Cr4Ti5GeO18 in P-1 / derived from displacements and Berry phases for the dielectric response (r²SCAN+U) / lowest polar phonon frequency 128 1/cm